Simulation summary

[r2SCAN+rVV10] bare Cu(111), HfCl4 adsorbed on a full inhibitor layer of 1,2-ethanedithiol (bound by ethanedithiol → C2H5S2* + ½ H2; 6.1 per nm²), less one molecule per cell,, 1.48 nm² cell (remark: the reference layer relaxed to a lower form): shortest Hf–S distance between the molecule and an inhibitor (Hf in the molecule, S in the inhibitor) = 2.82 Å, z(Hf, precursor) − z(top heavy atom, undisturbed layer) = 1.6 Å, Q_Bader(adsorbate) = -0.15 e
[RPBE//r2SCAN+rVV10] bare TiN(100), reaction Mn(iPr-amd)2 → Mn(iPr-amd)* + iPr-amd* (Mn(iPr-amd)2 = bis(N,N'-diisopropylacetamidinato)manganese), 1.78 nm² cell (remark: r2SCAN+rVV10 missed its lab check on barriers; from a constrained structure, not a true saddle): activation energy Ea referenced to the adsorbed state = 0.81 eV, ETS relative to the separated reactants = 2.73 eV